PBEsol on HSE06 bands with spin–orbit coupling run on 1T-SSeSn finished: hole mobility in the ab plane at 300 K = 15.25 cm²/(V s), μh along c at 300 K = 23.44 cm²/(V s), mean in-plane hole mobility at 300 K (plane of strain) = 15.25 cm²/(V s), hole drift mobility perpendicular to the plane of strain (T = 300 K) = 23.44 cm²/(V s)
PBEsol on HSE06 bands with spin–orbit coupling run on BInN2 [P-4m2, no. 115] finished: hole mobility in the ab plane at 300 K = 88.10 cm²/(V s), μh along c at 300 K = 83.88 cm²/(V s), mean in-plane hole mobility at 300 K (plane of strain) = 88.10 cm²/(V s), hole drift mobility perpendicular to the plane of strain (T = 300 K) = 83.88 cm²/(V s)
PBEsol on HSE06 bands with spin–orbit coupling run on delafossite AgInO2 [R-3m, no. 166] finished: hole mobility in the ab plane at 300 K = 18.73 cm²/(V s), μh along c at 300 K = 14.31 cm²/(V s), mean in-plane hole mobility at 300 K (plane of strain) = 18.73 cm²/(V s), hole drift mobility perpendicular to the plane of strain (T = 300 K) = 14.31 cm²/(V s)
PBEsol on HSE06 bands with spin–orbit coupling run on BInPSb [R3m, no. 160] finished: hole mobility in the ab plane at 300 K = 1174 cm²/(V s), μh along c at 300 K = 340.3 cm²/(V s), mean in-plane hole mobility at 300 K (plane of strain) = 1174 cm²/(V s), hole drift mobility perpendicular to the plane of strain (T = 300 K) = 340.3 cm²/(V s)
PBEsol on HSE06 bands with spin–orbit coupling run on berndtite (S2Sn) [P-3m1, no. 164] finished: hole mobility in the ab plane at 300 K = 5.865 cm²/(V s), μh along c at 300 K = 40.44 cm²/(V s), mean in-plane hole mobility at 300 K (plane of strain) = 5.865 cm²/(V s), hole drift mobility perpendicular to the plane of strain (T = 300 K) = 40.44 cm²/(V s)